{"formula": "cubic ordered CdSe₀.₇₅S₀.₂₅", "sg": "P4̄3m, No. 215", "case": "Ga atom occupying a Cd lattice site, 1 of 16 replaced", "xc": "PW91", "calculated widest gap near the Fermi level [eV]": 0.664, "calculated gap between filled and empty levels [eV]": 0.000}
{"formula": "tetragonal ordered Si₀.₅Ge₀.₅", "sg": "I4̄m2, No. 119", "case": "biaxially strained by -0.8% in the (001) plane", "xc": "DFT-HSE06", "calculated widest gap near the Fermi level [eV]": 0.984, "calculated gap between filled and empty levels [eV]": 0.984, "lab value": "Si0.5Ge0.5 (alloy, amorphous): optical gap = 1.43 eV (film, hydrogenated a-Si,Ge:H, about 50 at.% Ge, magnetron sputtered, Tauc plot)"}